Calculated properties

When La₁₂RuIr₆(0001) (R3̄, rhombohedral) is calculated with the study of adsorption in HSE06+D4 (starting from r2SCAN's structures), the C* adsorption energy ΔE_ads (hybrid DFT, HSE06+D4) is 2.67 eV, the HSE06-D4 adsorption energy of CH₃ is 0.37 eV and the ΔΔE_ads(C − CH₃) with the D4-corrected HSE06 hybrid functional is 2.30 eV.

We ran the study of adsorption in HSE06+D4 (starting from r2SCAN's structures) on Mg₄Zr₄Ta₂Mo₆In₂C₉(001) (C2/m, monoclinic) and found that its C* adsorption energy ΔE_ads (hybrid DFT, HSE06+D4) is 4.19 eV, its O* adsorption energy ΔE_ads (hybrid DFT, HSE06+D4) is -0.68 eV and its carbon adsorption energy minus oxygen adsorption energy using HSE06 with the D4 dispersion correction is 4.86 eV.